Calculated properties

cubic HgO4S (space group No. 216)
functional: MACE-MPA-0 (machine-learned potential)
remark: doubtful: the cell is unstable against strain in DFT
second-order elastic constant C11: 39.25 GPa
second-order elastic constant C12: 40.47 GPa
second-order elastic constant C44: -31.56 GPa

hexagonal Au2Ga (space group No. 194)
functional: MACE-MPA-0 (machine-learned potential)
second-order elastic constant C11: 105.1 GPa
second-order elastic constant C12: 117.9 GPa
second-order elastic constant C13: 93.95 GPa
second-order elastic constant C33: 121.6 GPa
second-order elastic constant C44: -1.58 GPa